Crystal & Symmetry & Method & Result \\
\hline
La3PtNTe & P21/m & r2SCAN+rVV10 & mean La Bader volume 26.2 Å3; mean Pt Bader volume 38.3 Å3; mean N Bader volume 16.3 Å3; mean Te Bader volume 49.8 Å3 \\
AgLiF5 & I-4 & r2SCAN meta-GGA & formation enthalpy -1.63 eV atom⁻¹ \\
SrAl2P2O8F2 & P212121 & r2SCAN meta-GGA & electron mass parallel to the a-axis 0.54 m_0; electron m* (∥ b) 0.71 m_0; electron effective mass me* along the c direction 0.72 m_0 \\
(HCl)2(Br2) & P-1 & r2SCAN+rVV10 & magnitude of CQ(Br) 754 MHz; highest-frequency Br NQR line 378 MHz; electric field gradient (EFG) Vzz at chlorine nuclei 28.3 ×10²¹ V/m²; ηQ(Cl) 0.23; magnitude of CQ(Cl) 55.8 MHz; highest-frequency Cl NQR line 28.2 MHz \\